Computed values

r²SCAN run on TaAl3 (I4/mmm), D0₂₂ lattice compressed along [100] under uniaxial stress, transverse and shear stresses relaxed finished: interatomic distance of the most elongated Ta-Al neighbor pair at 14% strain in compression = 3.045 Å